| Crystal | Space group | Case | Method | Remark | Result |
|---|---|---|---|---|---|
| Mo2O9Zn3 | P2_1/m, No. 11 | Cr_Zn center, Wyckoff site 2a, x = 0, y = 0, z = 0 | r²SCAN with HSE06 band edges | further charges may be stable | transition level above valence band (+2/+1) 0.62 eV; transition level below conduction band (+2/+1) 3.87 eV; transition level above valence band (+1/0) 3.44 eV; transition level below conduction band (+1/0) 1.05 eV |
| Ag2O3S | P2_1/c, No. 14 | F_O center, Wyck. 4e, frac. coords [0.35, 0.22, 0.78] | DD-RSH-CAM | further charges may be stable | transition level above valence band (+1/-1) 2.93 eV; transition level below conduction band (+1/-1) 1.79 eV |
| ilmenite-type TiSnO3 | R-3 | F on O's site | HSE | - | transition level above valence band (+1/0) 1.31 eV; transition level below conduction band (+1/0) 0.58 eV |
| KMgP3O9 | P-6c2 | Mg on K's site | r²SCAN with HSE06 band edges | - | transition level above valence band (+1/0) 5.74 eV; transition level below conduction band (+1/0) 1.28 eV; transition level above valence band (0/-1) 6.34 eV; transition level below conduction band (0/-1) 0.67 eV |
| M-LiO8Ta3 | - | Ce_Li center | HSE | further charges may be stable | transition level above valence band (+3/+2) 2.36 eV; transition level below conduction band (+3/+2) 2.62 eV |
| CdP2 | I4_122, No. 98 | H_i center | r²SCAN with HSE06 band edges | further charges may be stable | transition level above valence band (+1/-1) 1.34 eV; transition level below conduction band (+1/-1) 0.03 eV |
| Cu2HfSTe2 | C2/m, No. 12 | V_Cu center, Wyckoff site 4i, x = 0.29, y = 0, z = 0.58 | r²SCAN with HSE06 band edges | - | transition level above valence band (0/-1) 0.02 eV; transition level below conduction band (0/-1) 0.38 eV |
| BiO3Y3 | C2/m, No. 12 | Y_i center | r²SCAN with HSE06 band edges | - | transition level above valence band (0/-1) 0.10 eV; transition level below conduction band (0/-1) 0.61 eV; transition level above valence band (-1/-2) 0.14 eV; transition level below conduction band (-1/-2) 0.58 eV |
| Au2BaO4 | I4_1/a, No. 88 | Ba_Au center | HSE | - | transition level above valence band (0/-1) 1.00 eV; transition level below conduction band (0/-1) 2.10 eV |
| Cu2MgS2Se2Si | Fmm2, No. 42 | V_Se center | r²SCAN with HSE06 band edges | - | transition level above valence band (+2/0) 0.38 eV; transition level below conduction band (+2/0) 2.03 eV |
| B8 magnesium telluride | - | samarium atom occupying a magnesium lattice site | r²SCAN+rVV10 with HSE06 band edges | 4f levels left out | transition level above valence band (+1/0) 1.50 eV; transition level below conduction band (+1/0) 0.01 eV |
| BaCaO2 | Pnma | Ca on Ba's site | r²SCAN with HSE06 band edges | - | transition level above valence band (+1/0) 0.65 eV; transition level below conduction band (+1/0) 3.62 eV |
| MgO6PtSr3 | R-3c, No. 167 | N_O center | r²SCAN with HSE06 band edges | - | transition level above valence band (0/-1) 2.12 eV; transition level below conduction band (0/-1) 2.37 eV |
| MgSiP2 | Pna21 | Si vacancy | r²SCAN with HSE06 band edges | further charges may be stable | transition level above valence band (-3/-4) 2.27 eV; transition level below conduction band (-3/-4) 0.28 eV |
| B3Ca4LaO10 | Cm, No. 8 | V_Ca center, 4b (0.13, 0.32, 0.34) | DD-RSH-CAM | - | transition level above valence band (-1/-2) 2.80 eV; transition level below conduction band (-1/-2) 5.25 eV |
| In3AlN4 | Cm | Sn on In's site, site 2a at 0.49 0 0.49 | r²SCAN with HSE06 band edges | Its formation energy is below zero at every Fermi level, so either the crystal takes up this defect in bulk, or a competing phase that would limit it isn't listed | transition level above valence band (+1/0) 1.40 eV; transition level below conduction band (+1/0) 0.01 eV |
| Ge | - | N_Ge-Ga_Ge complex | HSE | - | transition level above valence band (0/-1) 0.61 eV; transition level below conduction band (0/-1) 0.14 eV; transition level above valence band (-1/-2) 0.69 eV; transition level below conduction band (-1/-2) 0.06 eV |
| monoclinic O2Zr | P2_1/c, No. 14 | Sr_Zr-Nb_Zr complex | HSE | - | transition level above valence band (-1/-2) 4.21 eV; transition level below conduction band (-1/-2) 0.99 eV; transition level above valence band (-2/-3) 4.84 eV; transition level below conduction band (-2/-3) 0.37 eV |
| LaMg3Bi3 | R-3 | Te on Bi's site | r²SCAN+rVV10 with HSE06 band edges | further charges may be stable | transition level above valence band (+1/0) 1.02 eV; transition level below conduction band (+1/0) 0.02 eV |
| BeCu2Se4Si | I-42m, No. 121 | V_Cu center | DD-RSH-CAM | - | transition level above valence band (0/-1) 0.08 eV; transition level below conduction band (0/-1) 2.02 eV |
| Hg3MgTe4 | P-43m, No. 215 | F_Te center | HSE | - | transition level above valence band (+1/0) 0.77 eV; transition level below conduction band (+1/0) 0.00 eV |
| zinc-blende GeSi | - | Cu_Si center | r²SCAN with HSE06 band edges | further charges may be stable | transition level above valence band (0/-1) 0.38 eV; transition level below conduction band (0/-1) 0.71 eV; transition level above valence band (-1/-2) 0.87 eV; transition level below conduction band (-1/-2) 0.23 eV |
| Ba2HfO4 | I4/mmm, No. 139 | F_O center, Wyck. 4e, frac. coords [0, 0, 0.16] | r²SCAN with HSE06 band edges | - | transition level above valence band (+1/0) 4.84 eV; transition level below conduction band (+1/0) 0.01 eV |
| Li8O9Ta2 | P-1, No. 2 | O_i center | HSE | - | transition level above valence band (-1/-2) 2.48 eV; transition level below conduction band (-1/-2) 3.08 eV |